Computed values

r²SCAN+U gives SrFeF5 (P21/c) a distance between the nearest iron and fluorine atoms of 1.87 Å and a distance between the nearest strontium and fluorine atoms of 2.39 Å.
r2SCAN predicts that HfZr2Pd4Sb4 (I-42m) has a distance between the nearest hafnium and palladium atoms of 2.67 Å, a distance between the nearest palladium and antimony atoms of 2.71 Å and a distance between the nearest zirconium and palladium atoms of 2.71 Å.
r2SCAN gives ZrPd12In3 (P4/mmm) a distance between the nearest palladium and indium atoms of 2.81 Å, a Pd–Pd nearest-neighbor distance of 2.81 Å and a distance between the nearest zirconium and palladium atoms of 2.81 Å.
r²SCAN+U predicts that Sr6Ni2RuO12 (C2/m) has a distance between the nearest ruthenium and oxygen atoms of 1.90 Å, a distance between the nearest nickel and oxygen atoms of 1.92 Å and a distance between the nearest strontium and oxygen atoms of 2.45 Å.
r²SCAN+rVV10 gives Sn(BF4)I (C2/m) a distance between the nearest boron and fluorine atoms of 1.36 Å, a distance between the nearest tin and fluorine atoms of 2.42 Å and a distance between the nearest tin and iodine atoms of 2.92 Å.
r2SCAN gives RhPt3Sb8 (R-3) a distance between the nearest rhodium and antimony atoms of 2.65 Å and a distance between the nearest platinum and antimony atoms of 2.69 Å.
r2SCAN predicts that Y3Ag4MnS8 (C2/m) has a distance between the nearest manganese and sulfur atoms of 2.41 Å, a distance between the nearest silver and sulfur atoms of 2.45 Å and a distance between the nearest yttrium and sulfur atoms of 2.72 Å.
r2SCAN predicts that FePd5Zn4 (P4/mmm) has a distance between the nearest iron and palladium atoms of 2.64 Å and a distance between the nearest palladium and zinc atoms of 2.64 Å.
r2SCAN gives Ag2Ga4Al3 (C2/m) a Ga–Ga nearest-neighbor distance of 2.51 Å, a distance between the nearest gallium and aluminum atoms of 2.67 Å, a distance between the nearest silver and gallium atoms of 2.69 Å and a distance between the nearest silver and aluminum atoms of 2.73 Å.
r²SCAN+U predicts that NaLiFeCl4 (Imma) has a distance between the nearest iron and chlorine atoms of 2.34 Å, a distance between the nearest lithium and chlorine atoms of 2.58 Å and a distance between the nearest sodium and chlorine atoms of 2.72 Å.
r2SCAN predicts that Li2ScPuO6 (R3) has a distance between the nearest lithium and oxygen atoms of 1.99 Å, a distance between the nearest plutonium and oxygen atoms of 2.00 Å and a distance between the nearest scandium and oxygen atoms of 2.08 Å.
r2SCAN gives HgZnS2 (P3m1) a distance between the nearest zinc and sulfur atoms of 2.32 Å and a distance between the nearest mercury and sulfur atoms of 2.52 Å.
r2SCAN predicts that Pt2Ag2Au5 (P-1) has a distance between the nearest silver and gold atoms of 2.85 Å and a distance between the nearest platinum and gold atoms of 2.85 Å.
r²SCAN+rVV10 predicts that K2Er2NpSe6 (C2/m) has a distance between the nearest neptunium and selenium atoms of 2.83 Å, a distance between the nearest erbium and selenium atoms of 2.84 Å and a distance between the nearest potassium and selenium atoms of 3.28 Å.
r2SCAN predicts that CsMoHP2O9 (P21/c) has a distance between the nearest hydrogen and oxygen atoms of 1.02 Å, a distance between the nearest phosphorus and oxygen atoms of 1.49 Å, a distance between the nearest molybdenum and oxygen atoms of 1.70 Å and a distance between the nearest cesium and oxygen atoms of 3.13 Å.
r²SCAN+rVV10 gives Sn2H3CPO3Cl2 (P-1) a distance between the nearest hydrogen and carbon atoms of 1.09 Å, a distance between the nearest phosphorus and oxygen atoms of 1.53 Å, a distance between the nearest tin and oxygen atoms of 2.14 Å and a distance between the nearest tin and chlorine atoms of 2.53 Å.
r²SCAN+rVV10 predicts that K2TlGaCl4 (P2/m) has a distance between the nearest potassium and chlorine atoms of 3.06 Å, a distance between the nearest gallium and chlorine atoms of 3.08 Å and a distance between the nearest thallium and chlorine atoms of 3.16 Å.
r²SCAN+rVV10 gives CsNaPo (P4/nmm) a distance between the nearest sodium and polonium atoms of 3.22 Å and a distance between the nearest cesium and polonium atoms of 3.94 Å.
r2SCAN gives Zr2IrCu (Fm-3m) a distance between the nearest zirconium and copper atoms of 2.84 Å and a distance between the nearest zirconium and iridium atoms of 2.84 Å.
r2SCAN gives KRa4F10 (I4/m) a distance between the nearest radium and fluorine atoms of 2.72 Å and a distance between the nearest potassium and fluorine atoms of 2.81 Å.
r2SCAN predicts that AgBi2CuO2Se2 (P-4m2) has a distance between the nearest bismuth and oxygen atoms of 2.33 Å, a distance between the nearest silver and selenium atoms of 2.65 Å and a distance between the nearest copper and selenium atoms of 2.65 Å.
r2SCAN gives Au3Ga2Bi2 (C2/m) a distance between the nearest gold and gallium atoms of 2.63 Å and a distance between the nearest gold and bismuth atoms of 2.85 Å.
r²SCAN+U gives Sr2TaVO6 (P21/c) a distance between the nearest tantalum and oxygen atoms of 1.96 Å, a distance between the nearest vanadium and oxygen atoms of 1.98 Å and a distance between the nearest strontium and oxygen atoms of 2.59 Å.
r2SCAN gives Pt3Ag2 (I4/mmm) an Ag–Ag nearest-neighbor distance of 2.78 Å and a Pt–Pt nearest-neighbor distance of 2.78 Å.